At the LAK on r2SCAN geometries level, an O atom (bonded to 3 In and 1 Zn; 2.83 Å from the defect) at an O vacancy (charge +2; the missing O was bonded to 2 In, 1 Ga and 1 Zn; nearest metals Zn at 2.3 Å, Ga at 2.3 Å, In at 2.4 Å, In at 2.4 Å and Zn at 3.7 Å) in amorphous InGaZnO4 (cooled at 3 K/ps) (remark: such values missed their lab check; a learned potential made the glass) shows a ¹⁷O quadrupole coupling C_Q (eQV_zz/h) of -1.80 MHz. At the B3LYP-D4/C-PCM with no outer waters level, aqueous [TeO2F2]²⁻ (seesaw, singlet) shows a highest vibrational wavenumber in the harmonic approximation of 727 cm⁻¹.